Calculations on vacancy-compensated Ga-doped Pca2₁ ZrO₂, Ga on 6.25% of cation sites and vacancies on 1.56% of O sites (single-domain (111) epitaxial film at 0% in-plane biaxial strain, single Zr₃₀Ga₂O₆₃ SQS, 1 ∥ long axis, 3 ∥ polarization defined relative to the fluorite phase) with r²SCAN+rVV10 (remark: not checked against measurements) yield a 33 component of the piezoelectric stress tensor e of -1.41 C/m², a 31 component of the piezoelectric stress tensor e of -1.30 C/m², a 32 component of the piezoelectric stress tensor e of -2.02 C/m², a 15 component of the piezoelectric stress tensor e of -0.20 C/m² and a 24 component of the piezoelectric stress tensor e of 0.99 C/m².